DFT results

When Sr2GaP2O8F2 (space group P21/c) is calculated with PET-OMAD-S+D3(BJ) (machine-learned potential), the mean atomic volume is 12 Å3/atom.

We ran PBEsol on trigonal BiCr2Te6 (space group P-31m) (AFM, alternating (0001) planes) and found that its mean atomic volume is 27 Å3/atom.

We ran r²SCAN on rhombohedral AlB6Sb7 (space group R3) and found that its mean atomic volume is 20 Å3/atom.

When cubic HgPbCs2Cl6 (space group Fm-3m) is calculated with PBEsol, the mean atomic volume is 32 Å3/atom.

We ran r²SCAN on TiCo4Al3 (space group I4/mmm) (at 9 GPa) and found that its mean atomic volume is 11 Å3/atom.

When BaSrMnZn2As2O2 (space group I4mm) is calculated with r²SCAN, the mean atomic volume is 19 Å3/atom.

We ran PET-OMAD-S (machine-learned potential) on rhombohedral Sr2NaKCl6 (space group R3) ((10-10) in-plane biaxial strain of -0.8%) and found that its mean atomic volume is 30 Å3/atom.

When rhombohedral CsLaSeTe (space group R3m) is calculated with TPSS, the mean atomic volume is 40 Å3/atom.